First-principles data

## Cs2Zn3Cd5P2As4 [#42]
GGA-PBEsol results
remark: doubtful: the cell and its end members may not have kept one structure
ΔH_mix relative to CsZn4PAs2 (P4/mmm) and CsCd4PAs2 (P4/mmm): 28.84 meV per atom